Within HSE06, a neutral W-on-Mo antisite defect in Ge3MoSiW in Amm2, No. 38 (vs. pure elements, 36 atoms/cell) (remark: doubtful: it includes the strain energy of another functional's geometry) is found to have a defect formation energy of 0.66 eV.

A neutral Se vacancy (site 4 of 7) in Pt4SSe7 in P3m1, No. 156 (vs. pure elements, 36 atoms/cell) was studied in HSE06+D3(BJ) (remark: doubtful: it includes the strain energy of another functional's geometry), where its defect formation energy equals 2.52 eV.

Within PBEsol, a neutral Si vacancy (site 4 of 8) in C2GeSi4 in Cm, No. 8 (vs. pure elements, 42 atoms/cell) is found to have a defect formation energy of -0.86 eV.

Within PBEsol, a neutral Ti-on-W antisite defect in C4Nb2TiW in R3m, No. 160 (vs. pure elements, 32 atoms/cell) is found to have a defect formation energy of -2.43 eV.

Within r²SCAN+D3(BJ), a neutral Se vacancy (next to 2 Al and 1 As) in AlAsSe3 in C2/m (30-atom cell, from the pure elements) is found to have a defect formation energy of 2.11 eV.

A neutral O vacancy (site 1 of 7) in Gd2CuS2Te2O14 in P-1 (42-atom cell, from the pure elements) was studied in PBEsol, where its defect formation energy equals 2.51 eV.

A neutral Au-on-In antisite defect in Au7CuIn2Sb2 in C2/m, No. 12 (vs. pure elements, 24 atoms/cell) was studied in PBEsol, where its defect formation energy equals 1.07 eV.

A neutral Mg-on-Ga antisite defect (4-fold site) in Ga4MgO8Zn in C2/m, No. 12 (vs. pure elements, 28 atoms/cell) was studied in HSE06 (remark: doubtful: it includes the strain energy of another functional's geometry), where its defect formation energy equals 0.87 eV.

A neutral Si vacancy (site 2 of 3) in La3Si4Sr3 in C2, No. 5 (vs. pure elements, 30 atoms/cell) was studied in PBEsol, where its defect formation energy equals 1.97 eV.

Within SevenNet-0 (machine-learned potential), a neutral native Mo interstitial in MoS3SeW in Cm, No. 8 (vs. pure elements, 36 atoms/cell) (remark: doubtful: it includes the strain energy of another functional's geometry) is found to have a defect formation energy of 2.32 eV.

A neutral Pt-on-Rh antisite (site 2 of 3) in MnRh6Pt in Pmmm (32-atom cell, from the pure elements) was studied in PBEsol, where its defect formation energy equals -0.12 eV.

A neutral Sb vacancy (5-fold site) in Pd4Sb4Sr3 in Immm, No. 71 (vs. pure elements, 33 atoms/cell) was studied in r2SCAN, where its defect formation energy equals 2.88 eV.

Within PBEsol, a neutral As-on-Ga antisite defect (site 3 of 4) in Al3As3Ga4P4 in R3m, No. 160 (vs. pure elements, 42 atoms/cell) (remark: doubtful: it relaxed to a cell whose proportions differ from the given one's by over 8%) is found to have a defect formation energy of 2.27 eV.

Within vdW-DF, a neutral Ga-on-Cu antisite defect in Cu2Ga2SeTe3 in C2, No. 5 (vs. pure elements, 32 atoms/cell) (remark: doubtful: it includes the strain energy of another functional's geometry) is found to have a defect formation energy of 1.74 eV.

A neutral S-on-Bi antisite defect in Bi4SY5 in I4/m, No. 87 (vs. pure elements, 30 atoms/cell) was studied in r²SCAN+SOC (remark: doubtful: it includes the strain energy of another functional's geometry), where its defect formation energy equals -1.76 eV.

Within PBEsol, a neutral P-on-V antisite (8-fold site) in V5P3 in P63/mcm (32-atom cell, P-rich) is found to have a defect formation energy of 1.36 eV.

Within SevenNet-0 (machine-learned potential), a neutral Hf vacancy in Hf4N5Nb in I4/m, No. 87 (vs. pure elements, 30 atoms/cell) is found to have a defect formation energy of 1.89 eV.

Within HSE06, a neutral In vacancy in CuInPdRh in F-43m, No. 216 (vs. pure elements, 32 atoms/cell) (remark: doubtful: it includes the strain energy of another functional's geometry) is found to have a defect formation energy of 4.34 eV.

Within HSE06, a neutral native Nb interstitial in C3Hf2Nb2 in P-1, No. 2 (vs. pure elements, 35 atoms/cell) (remark: doubtful: it includes the strain energy of another functional's geometry) is found to have a defect formation energy of 6.56 eV.

Within PET-OMat-S (machine-learned potential), a neutral native Pb interstitial in CaPb4S5 in I4/m, No. 87 (vs. pure elements, 30 atoms/cell) is found to have a defect formation energy of 2.98 eV.

Within r2SCAN, a neutral O vacancy in CCdFKO3 in P-6c2, No. 188 (vs. pure elements, 42 atoms/cell) is found to have a defect formation energy of 4.20 eV.

Within r2SCAN, a neutral Cu vacancy (4-fold site) in CsCuBr3 in I4/mmm (30-atom cell, from the pure elements) is found to have a defect formation energy of 1.71 eV.

A neutral Al vacancy (site 1 of 5) in Ag5Al7 in Pm, No. 6 (supercell of 24 atoms, under aluminum-rich conditions) was studied in HSE06 (remark: doubtful: it includes the strain energy of another functional's geometry), where its defect formation energy equals 0.54 eV.

Within PET-MAD-S 1.6 (machine-learned potential), a neutral Ga vacancy (site 1 of 3) in Al2Ga3In3Sb8 in Cm, No. 8 (vs. pure elements, 48 atoms/cell) is found to have a defect formation energy of 2.22 eV.